{"formula": "wurtzite ZnO with Mg on 16.7% of the cation sites", "case": "stress-free, one quasi-random Zn40Mg8O48 cell", "xc": "r²SCAN+rVV10", "effective coordination number of Zn": 4.0, "mean bond length of Zn [Å]": 1.969, "effective coordination number of Mg": 4.0, "mean bond length of Mg [Å]": 1.959, "effective coordination number of O": 4.0, "mean bond length of O [Å]": 1.967}
{"formula": "lithium and gallium co-doped ZnO, rocksalt phase, at 8.33% and 8.33% of the cation sites, respectively", "case": "stress-free, one quasi-random Zn40Li4Ga4O48 cell", "xc": "r²SCAN+rVV10", "effective coordination number of Zn": 5.9, "mean bond length of Zn [Å]": 2.119, "effective coordination number of Ga": 6.0, "mean bond length of Ga [Å]": 2.009, "effective coordination number of Li": 5.9, "mean bond length of Li [Å]": 2.163}
{"formula": "rock salt Zn0.67Mg0.33O with uncompensated vacancies on 6.25% of the O sites", "case": "stress-free, one quasi-random Zn32Mg16O45 cell", "xc": "r²SCAN+rVV10", "effective coordination number of Zn": 5.4, "mean bond length of Zn [Å]": 2.133, "effective coordination number of Mg": 6.0, "mean bond length of Mg [Å]": 2.099, "effective coordination number of O": 5.9, "mean bond length of O [Å]": 2.115}
{"formula": "Zn-doped tetragonal (P42/nmc) HfO2 with Zn on 9.38% of cation sites and compensating vacancies on 4.69% of O sites", "case": "stress-free, one quasi-random Hf29Zn3O61 cell", "xc": "r²SCAN+rVV10", "remark": "the tetragonal cell is distorted, and is tetragonal only on average", "effective coordination number of Zn": 4.3, "mean bond length of Zn [Å]": 2.025, "effective coordination number of Hf": 6.7, "mean bond length of Hf [Å]": 2.130, "effective coordination number of O": 3.4, "mean bond length of O [Å]": 2.126}